Compound  Space group  Case  Functional  Result
ordered Zr0.5Ti1.5VN3  Pmm2, No. 25  -0.8% (001) biaxial strain  GFN1-xTB (tight binding)  mean atomic volume 8.6 Å³ per atom
Mo2NbReS8  P-6m2, No. 187  -  PBE+D3(BJ)  mean atomic volume 17.5 Å³ per atom
beryllium oxide  P42/mnm, No. 136  -1% (001) biaxial strain  PET-OMat-S (machine-learned potential)  strain energy E_s 1.862 meV per atom; mean in-plane stress σ_∥ (positive = tensile) -4.075 GPa
AlIn2N2As  Imm2, No. 44  -  MACE-MPA-0 (machine-learned potential)  formation energy from the elements -0.27 eV per atom